First-principles data

Fe4Co3 (space group No. 139) / r²SCAN / atomic volume: 11.5 Å³ per atom
CuHfO3 (space group No. 14) / r2SCAN+U / atomic volume: 10.9 Å³ per atom